Computed values

## K2TlBr3 (space group Immm), (010) surface, 16.3 Å film
HSE06 results
calculated energy gap: 4.59 eV

## mercury zinc telluride (Hg2Zn3Te5) (space group No. 160), (11-20)-oriented surface, film 6.6 angstroms in thickness
HSE06 results
calculated energy gap: 1.98 eV

## Pt4S3Se5 (space group No. 8), freestanding sheet, 1-layer slab
HISS results
calculated energy gap: 2.44 eV

## intermetallic Nb2MoGa2 (101) surface (space group No. 127), film 10.9 angstroms in thickness
PBEsol results
calculated energy gap: 0.00 eV

## intermetallic Pd7Cu4Ga (10-10) surface (space group No. 164), film 7.3 angstroms in thickness
HSE06 results
calculated energy gap: 0.00 eV

## intermetallic ScZrZn3 (001) surface (space group No. 63), film 8.5 angstroms in thickness
PBEsol results
calculated energy gap: 0.00 eV

## yttrium tin carbide (Y2SnC) (space group No. 194), (10-10)-oriented surface, film 6.2 angstroms in thickness
HSE06 results
calculated energy gap: 0.00 eV

## calcium niobium oxide (Ca2Nb2O7) (space group No. 12), (110)-oriented surface, film 10.9 angstroms in thickness
r2SCAN+rVV10 results
calculated energy gap: 4.42 eV
observed: bulk Ca2Nb2O7 (phase not stated): band gap = 4.3 eV (powder)